Calculated properties

- Zn2AuAlTe4(102) slab (I-42m): r2SCAN+rVV10 surface energy 0.39 J/m2
- Sr4Ga8Ge15(12-32) slab (R3): r2SCAN+rVV10 surface energy 0.94 J/m2